Simulation summary

[r²SCAN+rVV10] cubic AgMn2Te4 [Fd-3m]: Mn spin moment magnitude (with SOC) = 3.93 Bohr magnetons, Te spin moment magnitude (with SOC) = 0.16 Bohr magnetons, total spin moment (SOC included) = 7.16 μB per formula unit